crystal, case, theory, remark, result
clean Ru(0001), "HfCl4 adsorbed on a full inhibitor layer of 1,3-dimethylimidazol-2-ylidene (bound by IMe → C5H7N2* + ½ H2; 3.8 per nm²), less one molecule per cell,, 1.57 nm² cell", transition-state theory on r2SCAN+rVV10, not checked against measurements; with estimated vibrations, Arrhenius activation energy of molecular desorption at 250 °C 1.52 eV; log10 of the pre-exponential factor for molecular desorption in s⁻¹ at 250 °C 17.6; log10 of the rate coefficient for molecular desorption in s⁻¹ at 150 °C -0.6; log10 of the rate coefficient for molecular desorption in s⁻¹ at 250 °C 2.9; log10 of the rate coefficient for molecular desorption in s⁻¹ at 350 °C 5.3
(2×1) oxygen-covered W(110) surface (½ ML in threefold sites), "aniline adsorbed, 1.13 nm² cell", transition-state theory on rev-vdW-DF2//r2SCAN+rVV10, not checked against measurements, Arrhenius activation energy of molecular desorption at 250 °C 1.05 eV; log10 of the rate coefficient for molecular desorption in s⁻¹ at 150 °C 5.4; log10 of the rate coefficient for molecular desorption in s⁻¹ at 250 °C 7.9; log10 of the rate coefficient for molecular desorption in s⁻¹ at 350 °C 9.5; log10 of the rate coefficient for molecular desorption in s⁻¹ at 450 °C 10.6
OH-terminated amorphous Al2O3 (7.2 OH nm⁻²), "Mo(CO)6 adsorbed on a full inhibitor layer of 1,3-dimethylimidazol-2-ylidene (bound by IMe → IMe*; 0.9 per nm²), 1.11 nm² cell", transition-state theory on HSE06-D3(BJ)//r2SCAN+rVV10, not checked against measurements; one patch of a glass that a learned potential made; the slab has a lower form; with estimated vibrations, Arrhenius activation energy of molecular desorption at 250 °C 0.82 eV; log10 of the rate coefficient for molecular desorption in s⁻¹ at 150 °C 6.7; log10 of the rate coefficient for molecular desorption in s⁻¹ at 250 °C 8.6; log10 of the rate coefficient for molecular desorption in s⁻¹ at 350 °C 9.8
amorphous Si3N4 with 4.3 × 10¹⁴ F/cm² and 4.3 × 10¹⁴ NH/cm², "MoCl5 adsorbed, 1.16 nm² cell", transition-state theory on r2SCAN+rVV10, not checked against measurements; one patch of a glass that a learned potential made; the slab has a lower form, Arrhenius activation energy of molecular desorption at 250 °C 0.87 eV; log10 of the pre-exponential factor for molecular desorption in s⁻¹ at 250 °C 17.6; log10 of the rate coefficient for molecular desorption in s⁻¹ at 150 °C 7.2; log10 of the rate coefficient for molecular desorption in s⁻¹ at 250 °C 9.2; log10 of the rate coefficient for molecular desorption in s⁻¹ at 350 °C 10.5; log10 of the rate coefficient for molecular desorption in s⁻¹ at 450 °C 11.5
α-cristobalite SiO2(101) with 4.9 NH2 per nm², "aniline adsorbed, 1.63 nm² cell", transition-state theory on ωB97M-V//r2SCAN+rVV10, "not checked against measurements; the slab has a lower form; the surface is metastable, as it has a lower form", Arrhenius activation energy of molecular desorption at 250 °C 0.64 eV; log10 of the rate coefficient for molecular desorption in s⁻¹ at 150 °C 9.4; log10 of the rate coefficient for molecular desorption in s⁻¹ at 250 °C 10.9; log10 of the rate coefficient for molecular desorption in s⁻¹ at 350 °C 11.8; log10 of the rate coefficient for molecular desorption in s⁻¹ at 450 °C 12.5
amorphous Ta2O5 with 4.7 OH per nm², "MoO2Cl2 adsorbed on a full inhibitor layer of bis(dimethylamino)dimethylsilane (bound by SiMe2(NMe2)2 + H* → SiC4H12N* + C2H7N; 3.1 per nm²), 1.27 nm² cell", transition-state theory on optB88-vdW//r2SCAN+rVV10, not checked against measurements; one patch of a glass that a learned potential made; the slab has a lower form; with estimated vibrations, Arrhenius activation energy of molecular desorption at 400 °C 0.90 eV; log10 of the rate coefficient for molecular desorption in s⁻¹ at 250 °C 9.4; log10 of the rate coefficient for molecular desorption in s⁻¹ at 400 °C 11.4; log10 of the rate coefficient for molecular desorption in s⁻¹ at 550 °C 12.6
amorphous HfO2 with 6.7 OH per nm², "tetrakis(dimethylamido)hafnium adsorbed on a full inhibitor layer of (dimethylamino)trimethylsilane (bound by SiMe3(NMe2) + H* → SiC3H9* + C2H7N; 2.5 per nm²), 1.19 nm² cell", transition-state theory on ωB97M-V//r2SCAN+rVV10, not checked against measurements; one patch of a glass that a learned potential made; with estimated vibrations, Arrhenius activation energy of molecular desorption at 250 °C 0.99 eV; log10 of the rate coefficient for molecular desorption in s⁻¹ at 150 °C 7.3; log10 of the rate coefficient for molecular desorption in s⁻¹ at 250 °C 9.6; log10 of the rate coefficient for molecular desorption in s⁻¹ at 350 °C 11.1
clean TiN(100) surface, "HfCl4 adsorbed on a full inhibitor layer of aniline (bound by aniline → C6H6N* + ½ H2; 4.5 per nm²), less one molecule per cell,, 1.78 nm² cell", transition-state theory on r2SCAN+rVV10, not checked against measurements; with estimated vibrations, Arrhenius activation energy of molecular desorption at 250 °C 0.63 eV; log10 of the pre-exponential factor for molecular desorption in s⁻¹ at 250 °C 16.9; log10 of the rate coefficient for molecular desorption in s⁻¹ at 150 °C 9.4; log10 of the rate coefficient for molecular desorption in s⁻¹ at 250 °C 10.9; log10 of the rate coefficient for molecular desorption in s⁻¹ at 350 °C 11.8